Computed values

According to SevenNet-l3i5 (machine-learned potential), tetragonal Ba3TaRu2O9 (space group P4/mmm) (remark: not the ground state) has a ΔEf of -2.17 eV atom⁻¹.

According to LDA, monoclinic ordered Sn0.5Ge0.5O (space group Cm) has a ΔEf of -1.21 eV atom⁻¹.